First-principles data

We ran r2SCAN+rVV10 on Si substituting for O (site 1 of 2) in Rh2O3(II)-type Fe2O3 (Pbcn) (1 in 24) and found that its total spin moment ms of the cell is 70 Bohr magnetons and its largest on-site spin moment is 3.935 Bohr magnetons.
We ran DFT-LDA on the (100) facet of strontium cadmium arsenide Sr₂CdAs₂ (Cmc2₁) (6.6 Å slab) and found that its ionization potential (IP) is 3.71 eV.
When PbCdAsP (Cc) is calculated with PET-OMat-S (machine-learned potential), the lowest optical phonon frequency at Γ (imaginary shown as negative) is 41.13 1/cm.
When the (110) surface of NbMnIrAl (F-43m) (8.6 Å film) is calculated with DFT (PBEsol), the mean density of states in a window of roughly ±0.2 eV centred on EF is 0.717 states/eV per atom, the spin polarisation in the vicinity of the Fermi level is -11.41 % and the largest on-site spin moment is 3.205 Bohr magnetons.
When tungsten substituting for tantalum (W_Ta) (site 1 of 2) in tantalum molybdenum aluminum nitride Ta₂MoAlN₂ (P2₁/m) (1 out of 8) is calculated with HISS, the mean density of states in a window of roughly ±0.4 eV centred on EF is 0.260 states/eV per atom.
When intermetallic LaPdZnGa₂ (100) (I4̄m2) (6.5 Å slab) is calculated with HSE12s, the electron work function is 3.61 eV.
We ran HSE03 on Pt₃VSe₅Te₃ (P3m1) and found that its largest on-site spin moment is 2.111 Bohr magnetons.
When Ni₄Ba₄SiGe₇ (Cm) is calculated with PET-OMat-S (machine-learned potential), the θD from the mean sound velocity is 265.0 K.
When a (110) film of MgNbCo2 (about 11 Å thick, with In for the outermost Mg) is calculated with DFT-LDA, the calculated VBM–CBM gap is 0.00 eV.
When the titanium aluminum antimonide Ti₅AlSb₂ (I4/mcm) is calculated with DFT (PBEsol), the mean density of states in a window of roughly ±0.4 eV centred on EF is 0.942 states/eV per atom, the Hill shear modulus is 69.14 GPa, the Hill Young's modulus EH is 175.6 GPa, the c11 is 245.9 GPa, the c12 is 95.77 GPa and the c13 is 62.03 GPa.
When cubic ZrCaF₆ (110) (Fm3̄m) (12.0 Å slab) is calculated with DFT-LDA (remark: doubtful: it includes the strain energy of another functional's geometry), the E_surf is 0.62 J/m2.
When Ni substituting for Sn in RhSn2 (I4/mcm) (1 in 16) is calculated with r2SCAN meta-GGA, the mean density of states in a window of roughly ±0.4 eV centred on EF is 0.449 states/eV per atom.
When intermetallic Mn₂CoZn (110) (F4̄3m) (4.0 Å slab) is calculated with DFT (PBEsol), the E_surf is 2.32 J/m2.
We ran GAM on mercury substituting for gallium (Hg_Ga) (next to 3 N and 1 P) in Al₅Ga₃N₄P₄ (Pm) (1 out of 6) and found that its calculated energy separation between the highest filled and lowest empty states is 0.000 eV.
When intermetallic Ra₂Sn (111) (Fm3̄m) (14.7 Å slab) is calculated with HSE06 hybrid DFT, the calculated direct band gap is 0.740 eV.
We ran HSE06 hybrid DFT on the (10-10) surface of ScAg2InO4 (P-3m1) (14.0 Å film) and found that its EA is 4.11 eV.